In the lab, RuO2 (P42/mnm) shows a work function of 5 eV (approximate, electrode). Within r2SCAN, the (110) face of cubic RuO2 (ruthenium dioxide) in No. 205 (3.4 Å slab) is found to have an E_vac − EF of 5.3 eV. Within PBE, trigonal ScAl2Ru3 in No. 164 is found to have a density of 7.643 g/cm3, a mean distance to the closest neighbouring atom of 2.618 Å, a unit-cell parameter a of 4.363 Å, a c of 5.299 Å, a mean nearest-neighbour (NN) distance of scandium for a coordination number of 8 of 2.691 Å and a mean nearest-neighbour (NN) distance of aluminum for a coordination number of 8 of 2.654 Å.